Computed values

| Crystal | Space group | Method | Volume by a learned potential, on a structure that it relaxed and DFT didn't [Å³ per atom] | Formation energy by a learned potential, on a structure that it relaxed and DFT didn't [eV per atom] | Energy above rivals by a learned potential, on a structure that it relaxed and DFT didn't [meV per atom] |
|---|---|---|---|---|---|
| Ho3NTe3 | Pnma | a learned potential, on a structure that the potential relaxed and DFT didn't | 27.90 | -1.676 | 44 |